DFT results

## AlGaSe3 (space group R3c), neutral Ga vacancy, 30-atom cell, from the pure elements
rVV10 results
remark: doubtful: it includes the strain energy of another functional's geometry
formation energy: 2.6 eV

## SSeZn2 (space group Cm), neutral S vacancy (site 2 of 3), 36-atom cell
HISS results
calculated widest gap near the Fermi level: 2.624 eV
calculated gap between filled and empty levels: 2.624 eV

## PtScZn (space group Cmcm), neutral interstitial B atom, 36-atom cell
r2SCAN+D3(BJ)-ATM results
density of states within about 0.4 eV of the Fermi level: 0.461 states/eV per atom

## GeSiTi2Zr2 (space group P4mm), substitutional Ga on the Si site, 1 in 4
DFT (r2SCAN) results
substitution energy: 0.9 eV

## IO4Tl(100) surface (space group I41/a), 8.8 Å film
HISS results
calculated smallest direct gap: 4.300 eV

## NiRhY4(110) surface (space group C2/c), 12.4 Å film
hybrid DFT (HSE06) results
calculated band gap: 0.0 eV

## delafossite AlCuO2 (space group R-3m), substitutional Rh on the Al site, 1 in 7
hybrid DFT (HSE06) results
calculated widest gap near the Fermi level: 3.455 eV
calculated gap between filled and empty levels: 3.455 eV

## BiO5PPb (space group P-1)
DD-r2SCANH results
calculated widest gap near the Fermi level: 5.745 eV
calculated gap between filled and empty levels: 5.745 eV